Within MACE-MPA-0+D3(BJ) (machine-learned potential), LuHOSe (P21/m) is found to have a formation energy of -2.13 eV per atom. TiRh2Al3 (P4/mmm) was studied in HSE06 hybrid DFT, where its volume equals 14.1 Å³ per atom.